Calculated properties

crystal, space group, functional, frequency of the highest phonon mode [1/cm], phonon band center [1/cm], Debye characteristic temperature from the first moment of the phonon spectrum [K], widest gap in the phonon density of states [1/cm], zero-point energy [meV/atom], heat capacity per unit mass at constant volume and 298 K [J/g·K]
orthorhombic Sn2 V1, Fddd, r2SCAN meta-GGA, 270, 139, 267, 12, 25.9, 0.248